When an O atom (bonded to 3 In and 1 Ga; 3.99 Å from the defect) at an O vacancy (charge 0; the missing O was bonded to 4 In; nearest metals In at 1.6 Å, In at 2.2 Å, In at 2.2 Å, In at 2.6 Å and In at 3.6 Å) in amorphous In-Ga mixed oxide with a molar In-to-Ga ratio of 2:1 is calculated with LAK on r2SCAN geometries (remark: such values missed their lab check; a learned potential made the glass), the ¹⁷O quadrupolar coupling constant C_Q is -0.94 MHz.
We ran r²SCAN on an O atom (bonded to 2 In and 1 Zn; 3.64 Å from the defect) at an O vacancy holding one H (charge +1; as H on metal; the missing O was bonded to 1 In and 3 Zn; nearest metals Zn at 1.9 Å, Zn at 2.0 Å, In at 2.3 Å, Zn at 2.6 Å and Zn at 3.4 Å) in amorphous In-Zn mixed oxide with a molar In-to-Zn ratio of 1:2 (remark: such values missed their lab check; a learned potential made the glass) and found that its ¹⁷O quadrupolar coupling constant C_Q is 4.46 MHz and its quadrupolar asymmetry parameter η$_{Q}$ is 0.36.
When an O atom (bonded to 3 Ga; 3.35 Å from the defect) at an O vacancy holding two H (charge +2; as one H on metal and a hydroxyl; the missing O was bonded to 1 Ga and 3 Zn; nearest metals Zn at 1.7 Å, Zn at 2.0 Å, Zn at 2.9 Å, Ga at 3.0 Å and Zn at 3.1 Å) in amorphous Ga-Zn mixed oxide with a molar Ga-to-Zn ratio of 1:2 is calculated with LAK on r2SCAN geometries (remark: such values missed their lab check; a learned potential made the glass; includes a lasting rearrangement of the glass), the ¹⁷O quadrupolar coupling constant C_Q is 5.52 MHz.
When an O atom (bonded to 3 Ga; 2.90 Å from the defect) at an O vacancy (charge +2; the missing O was bonded to 2 Ga and 1 Zn; nearest metals Zn at 2.0 Å, Ga at 2.2 Å, Ga at 2.9 Å, Zn at 3.3 Å and Ga at 3.5 Å) in amorphous Ga-Zn mixed oxide with a molar Ga-to-Zn ratio of 1:1 is calculated with LAK on r2SCAN geometries (remark: such values missed their lab check; a learned potential made the glass), the ¹⁷O quadrupolar coupling constant C_Q is 5.80 MHz.